{"formula": "a-InZnO (In:Zn = 1:5)", "case": "Zn atom (bonded to 4 O; 3.96 Å from the defect) at an O vacancy (charge +2; the missing O was bonded to 1 In and 2 Zn; nearest metals In at 2.1 Å, Zn at 2.3 Å, Zn at 2.4 Å, Zn at 3.1 Å and Zn at 3.1 Å)", "xc": "r²SCAN", "remark": "such values missed their lab check; a learned potential made the glass", "⁶⁷Zn quadrupolar coupling constant C_Q [MHz]": 16.4, "quadrupolar asymmetry parameter ηQ": 0.39}
{"formula": "amorphous Ga-Zn oxide (Ga:Zn = 1:2)", "case": "Zn atom (bonded to 4 O; 3.65 Å from the defect) at interstitial H (charge +1; as a hydroxyl; nearest metals Zn at 2.3 Å, Zn at 2.4 Å, Ga at 2.5 Å, Zn at 2.5 Å and Zn at 2.5 Å)", "xc": "LAK on r2SCAN geometries", "remark": "such values missed their lab check; a learned potential made the glass", "⁶⁷Zn quadrupolar coupling constant C_Q [MHz]": 19.9}